PBE predicts that SnIn₅ (space group C2/m) (-1.5% equibiaxial strain in (010)) has a D(E) averaged from about 0.2 eV below to about 0.2 eV above EF of 0.482 states/eV per atom, a strain energy of 1.062 meV atom⁻¹ and a mean in-plane stress σ∥ (positive = tensile) of -0.316 GPa. WC predicts that AgInSe (space group P4/mmm) (remark: doubtful) has a D(E) averaged from about 0.2 eV below to about 0.2 eV above EF of 0.485 states/eV per atom and a mean Fermi speed of 5.541 10⁵ m/s. PBE gives TaNb₃CN₃ (space group Pmm2) a D(E) averaged from about 0.2 eV below to about 0.2 eV above EF of 0.478 states/eV per atom. r2SCAN gives CuAl2-type NiTa₂ (space group I4/mcm) a D(E) averaged from about 0.2 eV below to about 0.2 eV above EF of 0.882 states/eV per atom and a m.p. of 1862 K. In experiments on it, the melting point is 1788 °C, or 2061 K (incongruent). optB88-vdW gives Ni₂Pt₄Ge₃ (space group Amm2) a D(E) averaged from about 0.2 eV below to about 0.2 eV above EF of 0.295 states/eV per atom. PBE gives Ga₃Au (space group Pm3̄n) (remark: doubtful) a D(E) averaged from about 0.2 eV below to about 0.2 eV above EF of 0.372 states/eV per atom. r²SCAN+rVV10 predicts that AlFeTi₂O₆ (space group Pmm2) has a D(E) averaged from about 0.2 eV below to about 0.2 eV above EF of 0.522 states/eV per atom and a spin polarization P close to the Fermi level of -4.29 %. PBEsol gives WNbCO (space group Pmma) (at the lattice parameters of NbWCN) a D(E) averaged from about 0.2 eV below to about 0.2 eV above EF of 0.474 states/eV per atom.